First-principles data

1. AgCuSe3Si in P1, triclinic: DFT-PBEsol E_mix (ref. Cu2SiSe3 and Ag2SiSe3, both Cm) -0.210 meV per atom